Computed values

| Formula | Symmetry | Theory | Result |
|---|---|---|---|
| La8Zn | I4/mmm | MACE-MPA-0 (machine-learned potential) | G_VRH 16.21 GPa; Hill Young's modulus E_H 40.51 GPa; elastic stiffness constant C11 49.24 GPa; elastic stiffness constant C12 8.18 GPa; elastic stiffness constant C13 21.12 GPa; elastic stiffness constant C33 44.02 GPa |
| CoAu3Al6 | P3m1 | MACE-MPA-0 (machine-learned potential) | ΔE_f -0.41 eV per atom |